DFT results

At the r²SCAN level, the (112̄0) surface of Y₃ScC₂Se₂ (space group P3m1) (7.3 Å film) shows an electron affinity of 2.47 eV.

According to r²SCAN, the (110) surface of CuGe₃As₄ (space group Pmn2₁) (10.4 Å film) has an electron affinity of 4.60 eV.

According to r²SCAN, the (001) surface of Sr₂Sn (space group Pnma) (20.0 Å film) has an electron affinity of 2.23 eV.

At the HSE06 level, the (110) surface of Ra₂LaOsO₆ (space group Fm3̄m) (6.1 Å film) (remark: not the ground state) shows an electron affinity of 2.28 eV.

According to PBEsol, the (100) surface of ordered Ga₀.₂Al₀.₈Sb (space group I4̄m2) (4.4 Å film) has an electron affinity of 3.94 eV.

At the r2SCAN+D3(BJ) level, the (112̄0) surface of K₃Cl₂I (space group P3̄m1) (9.2 Å film) shows an electron affinity of 1.15 eV.

At the LDA level, the (110) surface of Pb₆S₅Te (space group P2/m) (11.0 Å film) shows an electron affinity of 4.36 eV.

According to PBEsol, the (11-20) surface of Sn2Ge3SeTe4 (space group R3m) (6.4 Å film) has an electron affinity of 4.28 eV.

At the HSE12s level, the (100) surface of RbNa2SbO4 (space group I-42m) (8.9 Å film) shows an electron affinity of 3.15 eV.

According to r2SCAN+rVV10, the point defect S_O in a sheet of nickel dioxide (1 in 24) (remark: doubtful) has an electron affinity of 6.56 eV.

At the PBEsol level, the (001) surface of Sr₃In₂P₄ (space group Pnnm) (6.4 Å film) shows an electron affinity of 3.84 eV.

According to HSEsol, the (010) surface of Ga₂Si₂O₇ (space group P2₁/c) (14.1 Å film) has an electron affinity of 4.37 eV.